DFT results

formula; space group; method; result
LaRh3As; No. 107; r2SCAN; "bare Drude plasma energy 3.21 eV; smallest principal value of unscreened ħω_p 3.09 eV; energy of the lowest-lying plasmon 8.70 eV; solar absorptance αs (opaque) 42 %; visible light transmittance of a 10 nm film 21 %; spectral width of the hyperbolic regime 0.00 eV"
Ra3Fe2AmO9; No. 164; r²SCAN+U; in-plane (ab) hole effective mass 24 m_e
Zn3InSb3; No. 148; r²SCAN+rVV10; "modulus of the indium nuclear quadrupole coupling e²Qq/h 3.58 MHz; highest nuclear quadrupole resonance frequency of indium 0.597 MHz; EFG tensor eigenvalue Vzz for Sb -2.65 ×10²¹ V/m²; EFG asymmetry (Sb) 0.81; modulus of the antimony nuclear quadrupole coupling e²Qq/h 34.8 MHz; highest nuclear quadrupole resonance frequency of antimony 9.50 MHz"
C11H8N4; No. 11; r²SCAN+rVV10; formation energy per atom 0.13 eV/atom